Computed values

Q: What does r2SCAN+rVV10 give for BaYCuTeSe2 [Cmcm]?
A: The NN Cu–Se separation is 2.46 Å, the NN Cu–Te separation is 2.63 Å, the NN Y–Se separation is 2.89 Å and the NN Ba–Se separation is 3.29 Å.

Q: What does r2SCAN+rVV10 give for CaMg2SnCl8 (calcium magnesium tin chloride) [P2/m, monoclinic]?
A: The NN Mg–Cl separation is 2.49 Å, the NN Ca–Cl separation is 2.70 Å and the NN Sn–Cl separation is 2.80 Å.